DFT results

formula	symmetry	case	theory	remark	result	measured
CaEu2Al6Ge6	P-31m	-1.5% biaxial strain in the (0001) plane	MACE-MPA-0 (machine-learned potential)	-	atomic volume 22.0 A^3/atom	-
Pb3STeSe	C2/m	-2.4% (100) biaxial strain	AM05	-	calculated E_g (direct) 0.436 eV	-
CsBrF2	R-3m	-	PET-MAD-S 1.6 (machine-learned potential)	without LO-TO splitting	maximum zone-center phonon frequency (no LO-TO splitting) 472 cm⁻¹	-
Hg4Sn4S2Te5Se	P2/m	-	v2-sregTM	-	calculated VBM–CBM gap 0.00 eV	-
TlPtPO6	P312	-	TM	-	calculated E_g (direct) 0.900 eV	-
Sn5Ge2C3	R3m	-	DFT-PBEsol	-	atomic volume 20.5 A^3/atom	-
TiMo2	P6_3/mmc	-	DFT-PBEsol	-	lowest zone-center optical phonon frequency (negative if imaginary) 99.07 cm⁻¹	-
ScCr2AlO6	R3	uniaxial [0001] strain of +1.6%	MGGAC	-	maximum spin magnetic moment on a single atom 2.873 μB	-
Pd2CuGe	Fm-3m	-	DFT-r2SCAN	-	enthalpy of formation -0.30 eV/atom	-
Cs2UO2Cl4	C2/m	-	DFT-HSE06	-	calculated VBM–CBM gap 4.23 eV	-
ScOs2	Fd-3m	in the NpOs2 lattice	PBEsol+SOC	-	DOS near E_F (about ±0.2 eV) 0.966 states/eV per atom	-
Mn5Pt4Au	P4/mmm	ferromagnetic	BLYP	-	DOS near E_F (about ±0.4 eV) 0.633 states/eV per atom; spin polarization around the Fermi energy -40.00 %; maximum spin magnetic moment on a single atom 3.827 μB	-
Pt2Ni	P-3m1	-	DFT-HSE06	doubtful: it includes the strain energy of another functional's geometry	enthalpy of formation -0.36 eV/atom	-
LiNbCl6	R-3	-	vdW-DF-cx	-	elastic stiffness c13 11.83 GPa; elastic stiffness c33 46.47 GPa; elastic stiffness c44 15.48 GPa; polycrystalline Poisson's ratio ν (Hill average) 0.222; longitudinal sound speed in the polycrystalline material 3.766 km/s; polycrystalline transverse sound velocity 2.252 km/s	-
n-butane (C4H10)	-	-	GLLB-SC	doubtful	directional harmonic mean hole mass ⟨1/m_h*⟩⁻¹ 4.032 m_0	-
wurtzite-stannite Cu2CdGeS4	-	uniaxial [001] strain of -0.8%	DFT-HSE06	-	largest S–ligand distance in the first coordination shell 2.560 Å; average transverse strain 0.249 %	-
CsNa2NbO4	I-42m	-	DFT-PBEsol	-	lowest zone-center optical phonon frequency (negative if imaginary) 92.43 cm⁻¹; direction-averaged optical dielectric constant 3.013; n_∞ (orientational average) 1.736; signed birefringence (n_ε − n_ω) 0.015	-
Sc2Rh4ZnPb	R-3m	-	DFT-r2SCAN	-	elastic stiffness c33 267.6 GPa; elastic stiffness c44 68.36 GPa; polycrystalline Poisson's ratio ν (Hill average) 0.306; longitudinal sound speed in the polycrystalline material 5.087 km/s; polycrystalline transverse sound velocity 2.691 km/s; Debye characteristic temperature from elastic data 356.1 K	-
LaAlOSe2	P4/nmm	-	MACE-MPA-0 (machine-learned potential)	without LO-TO splitting	maximum zone-center phonon frequency (no LO-TO splitting) 479 cm⁻¹	-
Cd4SnO5	R3m	at 8 GPa	DFT-r2SCAN	-	atomic volume 15.2 A^3/atom	-
Mg2Ni2Si3	C2/m	-	PET-OMat-S (machine-learned potential)	-	atomic volume 14.2 A^3/atom	-
HfRu5Si4	P4/mmm	-	SOGGA	-	DOS near E_F (about ±0.2 eV) 0.257 states/eV per atom	-
alpha-quartz SiO2	-	-	DFT-HSE06	-	strong optical absorption onset E_onset at 10 μm⁻¹ 9.627 eV; reflectance (589 nm) 3.719 %; refractive index n (λ = 589 nm) 1.478; imaginary refractive index (589 nm) 0.000; refractive index n (λ = 193 nm) 1.563; imaginary refractive index (193 nm) 0.000	refractive index = 1.553 (quartz, at 589.3 nm, 293 K)
SiSb4Se7	P-3m1	in the SiBi4Se7 lattice	rVV10	doubtful: the gap is so narrow that the bands may be crossed or inverted	calculated VBM–CBM gap 0.06 eV	-